Simulation summary

Ni_4 on Si(111):CH3, one CH3 per outermost Si atom (unreacted adsorbed state) was studied in r2SCAN+rVV10 (remark: this method missed its lab check; an atom lies within the surface; the lowest form lies wholly beneath the top layer; the flat form isn't level), where its energy of the heaped or upright form less the flat-lying form equals 0.36 eV.
Au_3 on W(110)-(2×1)-O (0.5 ML, threefold hollow sites) (unreacted adsorbed state) was studied in RPBE (remark: the same calculation in r2SCAN+rVV10 missed its lab check), where its energy of the heaped or upright form less the flat-lying form equals 0.31 eV.
Within GGA-PBEsol, a 2-atom Re cluster on θ-TaN(0001) terminated by one monolayer of NH in the next N positions (unreacted adsorbed state) (remark: the same calculation in r2SCAN+rVV10 missed its lab check; rests on an intact structure that is metastable against reacting with the surface; an idealized termination; the flat form isn't level) is found to have an energy of the heaped or upright form less the flat-lying form of -1.19 eV.
a supported Sb_4 cluster on Ru(0001) with a quarter-monolayer (2×2) adlayer of hcp-site O (unreacted adsorbed state) was studied in GGA-PBEsol (remark: the same calculation in r2SCAN+rVV10 missed its lab check), where its energy of the heaped or upright form less the flat-lying form equals 1.76 eV.
Within r2SCAN+rVV10, Sn3/Pt(111) (unreacted adsorbed state) (remark: this method missed its lab check; the program warned about an electronic state) is found to have an energy of the heaped or upright form less the flat-lying form of 2.87 eV.
In_4 on clean GaAs(110) (unreacted adsorbed state) was studied in HSE06+D3(BJ)//r2SCAN+rVV10 (remark: the same calculation in r2SCAN+rVV10 missed its lab check; the flat form isn't level), where its energy of the heaped or upright form less the flat-lying form equals 1.03 eV.
Within GGA-PBEsol, a 3-atom Pt cluster on Rh(111) (unreacted with the surface) (remark: the same calculation in r2SCAN+rVV10 missed its lab check) is found to have an energy of the heaped or upright form less the flat-lying form of 1.64 eV.
Within GGA-PBEsol, a 4-atom Mn cluster on α-cristobalite SiO2(101) with 4.9 F per nm² (unreacted with the surface) (remark: the same calculation in r2SCAN+rVV10 missed its lab check; rests on an intact structure that is metastable against reacting with the surface; the flat form isn't level) is found to have an energy of the heaped or upright form less the flat-lying form of 0.70 eV.
a 2-atom Ti cluster on β-Si3N4(10-10) with 4.5 NH2 and 4.5 NH per nm² (unreacted with the surface) was studied in GGA-PBEsol (remark: the same calculation in r2SCAN+rVV10 missed its lab check; may include a change of the surface itself; rests on an intact structure that is metastable against reacting with the surface; the flat form isn't level), where its energy of the heaped or upright form less the flat-lying form equals 1.55 eV.
Zn5/Cu(111) (unreacted adsorbed state) was studied in RPBE (remark: the same calculation in r2SCAN+rVV10 missed its lab check; a larger cell may hold a lower, longer shape), where its energy of the heaped or upright form less the flat-lying form equals 0.07 eV.
Within rev-vdW-DF2, a 3-atom Sn cluster on bare wurtzite ZnO(10-10) (unreacted with the surface) (remark: the same calculation in r2SCAN+rVV10 missed its lab check) is found to have an energy of the heaped or upright form less the flat-lying form of 1.48 eV.
Within r2SCAN+rVV10, the Ti_6 cluster supported on bare rutile TiO2(110) (unreacted adsorbed state) (remark: this method missed its lab check; a larger cell may hold a lower, longer shape; rests on an intact structure that is metastable against reacting with the surface; depends on the slab's thickness; the flat form isn't level) is found to have an energy of the heaped or upright form less the flat-lying form of -0.03 eV.
Sb4/Ir(111) (unreacted adsorbed state) was studied in GGA-PBEsol (remark: the same calculation in r2SCAN+rVV10 missed its lab check), where its energy of the heaped or upright form less the flat-lying form equals 3.18 eV.
a 3-atom Pd cluster on monolayer MoSe2 (unreacted with the surface) was studied in rev-vdW-DF2 (remark: the same calculation in r2SCAN+rVV10 missed its lab check), where its energy of the heaped or upright form less the flat-lying form equals 1.24 eV.
a 5-atom Ir cluster on bare monoclinic WO3(001) (unreacted with the surface) was studied in rev-vdW-DF2 (remark: the same calculation in r2SCAN+rVV10 missed its lab check; the flat form isn't level), where its energy of the heaped or upright form less the flat-lying form equals -1.31 eV.
Al_6 on ML 1T-HfS2 (unreacted adsorbed state) was studied in GGA-PBEsol (remark: the same calculation in r2SCAN+rVV10 missed its lab check; a larger cell may hold a lower, longer shape), where its energy of the heaped or upright form less the flat-lying form equals -0.21 eV.
Within RPBE, a 5-atom Re cluster on bare C54-TiSi2(001) (unreacted adsorbed state) (remark: the same calculation in r2SCAN+rVV10 missed its lab check; rests on an intact structure that is metastable against reacting with the surface; the thin slab distorts; the surface is metastable, as it has a lower form) is found to have an energy of the heaped or upright form less the flat-lying form of -1.01 eV.
Zn_5 on clean RuAl(110) (unreacted adsorbed state) was studied in r2SCAN+rVV10 (remark: this method missed its lab check; the slab's magnetism may be an artefact), where its energy of the heaped or upright form less the flat-lying form equals 1.32 eV.
Within GGA-PBEsol, a supported Pd_6 cluster on a single layer of MoTe2 (unreacted adsorbed state) (remark: the same calculation in r2SCAN+rVV10 missed its lab check) is found to have an energy of the heaped or upright form less the flat-lying form of 0.21 eV.
a 6-atom Mg cluster on bare Ge(100), with buckled dimers (p(2×2)) (unreacted with the surface) was studied in HSE06+D3(BJ)//r2SCAN+rVV10 (remark: the same calculation in r2SCAN+rVV10 missed its lab check; an atom lies within the surface; may include a change of the surface itself; a larger cell may hold a lower, longer shape; rests on an intact structure that is metastable against reacting with the surface; the flat form isn't level), where its energy of the heaped or upright form less the flat-lying form equals 0.79 eV.
Nb_5 on clean MgO(100) (unreacted adsorbed state) was studied in rev-vdW-DF2 (remark: the same calculation in r2SCAN+rVV10 missed its lab check; the flat form isn't level), where its energy of the heaped or upright form less the flat-lying form equals -0.99 eV.
Within r2SCAN+rVV10, Mn_4 on clean NiAl(110) (unreacted adsorbed state) (remark: this method missed its lab check) is found to have an energy of the heaped or upright form less the flat-lying form of 1.03 eV.
Re_6/CoSi2(111) (bare, Si-Co-Si-terminated) (unreacted adsorbed state) was studied in RPBE (remark: the same calculation in r2SCAN+rVV10 missed its lab check; a much lower form counts as reacted only by a slightly stretched bond; rests on an intact structure that is metastable against reacting with the surface; the flat form isn't level), where its energy of the heaped or upright form less the flat-lying form equals 0.41 eV.
Within r2SCAN+rVV10, Mg_5 on clean ZrN(100) (unreacted adsorbed state) (remark: this method missed its lab check; a larger cell may hold a lower, longer shape; the program warned about an electronic state) is found to have an energy of the heaped or upright form less the flat-lying form of 0.92 eV.
Within GGA-PBEsol, a 5-atom Zn cluster on TiN(111), with a full layer of O in the places of the next N (unreacted with the surface) (remark: the same calculation in r2SCAN+rVV10 missed its lab check; a larger cell may hold a lower, longer shape; an idealized termination) is found to have an energy of the heaped or upright form less the flat-lying form of -0.13 eV.
Within GGA-PBEsol, In_3 on clean TiC(100) (unreacted adsorbed state) (remark: the same calculation in r2SCAN+rVV10 missed its lab check) is found to have an energy of the heaped or upright form less the flat-lying form of 0.76 eV.
a 6-atom Bi cluster on hydroxylated α-Al2O3(0001), with 15.3 bridging OH per nm² (unreacted with the surface) was studied in r2SCAN+rVV10 (remark: this method missed its lab check; the flat form isn't level), where its energy of the heaped or upright form less the flat-lying form equals -1.58 eV.